orthorhombic Li₄BrCl₃ (Amm2) by GGA-PBEsol → mean electron effective mass 0.49 m_e